At the r²SCAN level, a (10-10) slab of Al3Pd2 in P-3m1 (D513 structure, 18.2 Å slab, cut between atomic planes 1.22 Å apart, with Al outermost on one side and Pd and Al on the other, reconstructed in a cell of 5.16 × 8.43 Å, on the side cut with Pd and Al outermost, for the outermost Pd atom) shows a Bader charge of -1.91 e and a nearest Pd–Al separation of 2.429 Å.
According to r²SCAN, a (111) slab of NbC in Fm-3m (15.5 Å slab, with a stepped cut in a cell of 6.34 × 6.34 Å at 60°, on one of the slab's two faces, for the Nb atom 1.82 Å below the outermost atom) (remark: r2SCAN probably overstates the clean faces' magnetism; may depend on the slab's thickness) has a Bader charge of 1.39 e and a nearest Nb–C separation of 2.16 Å.
According to r²SCAN, the (0001) surface of SiO2 in P3121 (α-quartz structure, 16.2 Å slab, cut between atomic planes 0.54 Å apart, with O outermost on both sides, reconstructed in a cell of 4.91 × 8.51 Å, for the O atom 0.32 Å below the outermost atom) (remark: the slab may have begun to change phase, so it may depend on the thickness; the clean faces are a reconstruction, which may need heat to form; may depend on the slab's thickness) has a Bader charge of -1.63 e and a nearest O–Si separation of 1.609 Å.
At the r²SCAN level, a (0001) slab of MoP in P-6m2 (WC-type structure, 15.9 Å slab, cut between atomic planes 1.59 Å apart, with P outermost on one side and Mo on the other, reconstructed in a cell of 6.47 × 6.47 Å at 60°, on the side cut with P outermost, for the Mo atom 1.56 Å below the outermost atom) shows a Bader charge of 0.78 e and a nearest Mo–P separation of 2.431 Å.
According to r²SCAN, a (110) slab of TaN in Fm-3m (15.5 Å slab, a cut that shares one atomic plane's atoms between the two sides, with N outermost on one side and Ta on the other, reconstructed in a cell of 3.11 × 8.79 Å, on the side cut with N outermost, for the N atom 2.40 Å below the outermost atom) (remark: in r2SCAN the structure is unstable, or nearly so, even before it's strained; may depend on the slab's thickness; r2SCAN probably overstates the clean faces' magnetism; the clean faces are a reconstruction, which may need heat to form; the slab may have begun to change phase, so it may depend on the thickness; the slab has begun to turn into another phase) has a Bader charge of -1.58 e and a nearest N–Ta separation of 1.931 Å.
At the r2SCAN+rVV10 level, a (10-10) slab of HfS2 in P-3m1 (1T polytype, 15.7 Å slab, with a stepped cut in a cell of 3.63 × 11.75 Å, for the S atom 2.22 Å below the outermost atom) (remark: may depend on the slab's thickness) shows a Bader charge of -1.08 e and a nearest S–Hf separation of 2.565 Å.
According to r²SCAN, the (01-12) surface of AlN in P63mc (wurtzite structure, 18.3 Å slab, with a stepped cut in a cell of 6.21 × 7.96 Å at 67°, on one of the slab's two faces, for the N atom 1.58 Å below the outermost atom) (remark: may depend on the slab's thickness) has a Bader charge of -2.35 e and a nearest N–Al separation of 1.765 Å.
According to r²SCAN, a (10-10) slab of Al3Ni2 in P-3m1 (D513 structure, 17.3 Å slab, cut between atomic planes 1.16 Å apart, with Al outermost on one side and Ni and Al on the other, reconstructed in a cell of 6.30 × 6.30 Å at 101°, on the side cut with Ni and Al outermost, for the Al atom 0.26 Å below the outermost atom) has a Bader charge of 1.43 e and a nearest Al–Ni separation of 2.36 Å.
At the r²SCAN level, a (111) slab of AlIr in Pm-3m (15.5 Å slab, with a stepped cut in a cell of 4.23 × 7.33 Å, for the Al atom 0.59 Å below the outermost atom) (remark: r2SCAN probably overstates the clean faces' magnetism) shows a Bader charge of 1.85 e, a nearest Al–Ir separation of 2.525 Å and a site-resolved magnetic moment of 0.00 Bohr magnetons.
At the r²SCAN level, a (111) slab of HfN in Fm-3m (15.7 Å slab, with a stepped cut in a cell of 3.20 × 5.54 Å, for the Hf atom 0.86 Å below the outermost atom) (remark: r2SCAN probably overstates the clean faces' magnetism) shows a Bader charge of 1.83 e and a nearest Hf–N separation of 2.044 Å.
According to r²SCAN, a (111) slab of ZnSe in F-43m (19.6 Å slab, with a stepped cut in a cell of 8.02 × 8.02 Å at 60°, on one of the slab's two faces, for the Se atom 0.06 Å below the outermost atom) (remark: may depend on the slab's thickness) has a Bader charge of -0.72 e and a nearest Se–Zn separation of 2.349 Å.
According to r²SCAN, a (210) slab of Mo in Im-3m (15.5 Å slab, with a stepped cut in a cell of 3.15 × 14.09 Å, for the Mo atom 1.29 Å below the outermost atom) (remark: r2SCAN probably overstates the clean faces' magnetism) has a Bader charge of -0.10 e and a closest Mo–Mo separation of 2.634 Å.